DFT results

Crystal & System & Functional & Remark & Result \\
\hline
unsupported 8-cation-layer ZrO₂ (210) slab cleaved from the antipolar Pbca phase & indexed on a 10.1 × 5.3 × 5.1 Å cell, with 3 H2O taken up on each face per 74 Å² cell & r2SCAN+rVV10 & not checked against measurements; sensitive to the arrangement of H & magnitude of the difference between its faces' vacuum levels 0.01 eV; change in ionisation energy from the bare film (from the bulk band edge, mean of both faces) 0.35 eV \\
freestanding (111)-oriented cubic fluorite CeO₂ (Fm-3m) film 5 cation layers thick & with 3 NH3 taken up on each face per 51 Å² cell & r2SCAN on r2SCAN+rVV10 geometries & not checked against measurements; some molecules are loosely bound and turn easily; sensitive to the arrangement of H & magnitude of the difference between its faces' vacuum levels 0.01 eV \\
c-HfO₂ (100) slab in vacuum (Fm-3m, 6 cation layers) & with 2 H2O taken up on each face per 25 Å² cell & LDA on r2SCAN+rVV10 geometries & not checked against measurements; the film left that phase as it relaxed, and what it became depends on the search; sensitive to the arrangement of H & magnitude of the difference between its faces' vacuum levels 1.15 eV \\
unsupported orthorhombic SnO₂(001) film (α-PbO₂ type, Pbcn, 4 cation layers) & indexed on a 4.7 × 5.7 × 5.2 Å cell, bare & LDA on r2SCAN+rVV10 geometries & not checked against measurements; it may have no barrier to the lower form; only metastable & magnitude of the difference between its faces' vacuum levels 0.00 eV \\
a free-standing (100) film of 8 cation layers cut from tetragonal (P42/nmc) Hf0.5Zr0.5O2 & indexed on a 3.6 × 3.6 × 5.2 Å cell, Hf and Zr in alternate planes, with 3 HCl taken up on each face per 37 Å² cell & LDA on r2SCAN+rVV10 geometries & not checked against measurements; some molecules are loosely bound and turn easily; sensitive to the arrangement of H & magnitude of the difference between its faces' vacuum levels 0.00 eV \\
unsupported orthorhombic GeO₂(100) film (α-PbO₂ type, Pbcn, 6 cation layers) & indexed on a 4.3 × 5.3 × 4.8 Å cell, with 1 H2O taken up on each face per 25 Å² cell & PBEsol on r2SCAN+rVV10 geometries & not checked against measurements; sensitive to the arrangement of H & magnitude of the difference between its faces' vacuum levels 0.00 eV \\
substrate-free film of 10 cation planes cut parallel to (110) from a halite-type GaN crystal (Fm-3m) & 2×2 cell, with 5 H2O taken up on each face per 50 Å² cell & r2SCAN+rVV10 & not checked against measurements; sensitive to the arrangement of H & magnitude of the difference between its faces' vacuum levels 0.02 eV \\
4-cation-layer brookite TiO₂(111) slab in vacuum & indexed on a 9.2 × 5.4 × 5.1 Å cell, with 4 HF taken up on each face per 74 Å² cell & r2SCAN on r2SCAN+rVV10 geometries & not checked against measurements; sensitive to the arrangement of H & magnitude of the difference between its faces' vacuum levels 0.01 eV \\